{"formula": "Y2Cu6Al", "sg": "P-3m1", "xc": "optB88-vdW", "density of electronic states g(E) within roughly 0.4 eV on either side of the Fermi level [states/eV per atom]": 0.502}
{"formula": "Ta₃W₂N₅", "sg": "#187", "xc": "r2SCAN", "a [Å]": 2.910, "unit-cell parameter c [Å]": 14.36}
{"formula": "AuCd2GaO4", "sg": "Aem2", "xc": "PBEsol", "V/N [A^3/atom]": 15}
{"formula": "Y₂LuScO₆", "sg": "#187", "case": "Cl_{O} defect (next to 3 Lu), 1/18 substitution", "xc": "r2SCAN", "a [Å]": 3.704, "unit-cell parameter c [Å]": 12.21, "average nearest-neighbor distance at the 3-coordinate dopant site [Å]": 2.410, "volume change per atom [%]": 3.154}